First-principles data

## Si(100)-(2×1), with one H on each dimer atom, surface Si atom (bonded to 3 Si, and to Si of the adsorbate; level with the adsorbate-free surface's top heavy atom) beside the adsorbed product of the step Si-H* + SiH3(NiPr2) → Si-SiH3* + HNiPr2, coverage 0.85 per nm²
r2SCAN ΔSCF on r2SCAN+rVV10 geometries results
remark: its lab check passed, but had no case like this; the product may have lower forms
core-level Si 2p3/2 binding energy (from the vacuum level of the adsorbate-free surface, calibrated to one measured line): 103.94 eV
core-level Si 2p3/2 binding-energy shift (relative to the substrate's own line): 0.09 eV
initial-state part of the Si 2p3/2 shift (relative to the substrate's own line): -0.06 eV
final-state (screening) part of the Si 2p3/2 shift (relative to the substrate's own line): 0.15 eV